Computed values

Task: estimate the rigid-ion Morse (force field) result for anatase TiO$_2$ (+3% (001) biaxial strain).
Answer: strain energy 18.59 meV atom⁻¹ and avg. in-plane stress (+ = tension) 8.454 GPa